Simulation summary

1. ordered In0.5Ga0.5As0.5Sb0.5 (R3m): PBE lattice parameter along the a axis 4.387 Å, c-axis lattice parameter 21.47 Å, volumetric mass density 5.306 g/cc, average distance from each atom to its closest neighbor 2.590 Å, closest atom–atom distance 2.492 Å
2. ordered PbS0.5Se0.5 (R-3m), neutral lead vacancy, 28-atom cell, chemical potentials of the pure elements: r2SCAN (remark: doubtful: it includes the strain energy of another functional's geometry) defect formation energy 2.71 eV
3. ZnTe, (10-10) film, about 7 Å thick: PBEsol lattice parameter along the a axis 4.278 Å, unit-cell parameter b 7.044 Å, average distance from each atom to its closest neighbor 2.558 Å, distance between the outermost atomic planes 5.390 Å
4. ordered InGa0.5Al0.5O3 (P-6m2), neutral oxygen vacancy (next to 3 Al), supercell size: 30 atoms: PBEsol calculated largest energy gap near the Fermi level 0.813 eV, calculated energy of the lowest unoccupied state relative to the highest occupied state 0.083 eV
5. MgPbSSe (R3m): PBEsol+D3(BJ) calculated largest energy gap near the Fermi level 0.672 eV, calculated energy of the lowest unoccupied state relative to the highest occupied state 0.672 eV
6. HgSe2Sn (Cm), isolated sheet, 2-layer: PBE+D3(BJ) (remark: doubtful) CBM depth below vacuum 4.60 eV
7. Rh3Si2 (P-3m1), neutral helium at an interstitial site, -1% biaxial (0001) strain, 30-atom supercell, Si-rich conditions: r2SCAN (remark: doubtful: it includes the strain energy of another functional's geometry) defect formation energy 2.09 eV
8. Eu3In4Ni4 (I-43m): PET-OMat-S (machine-learned potential) K0 64 GPa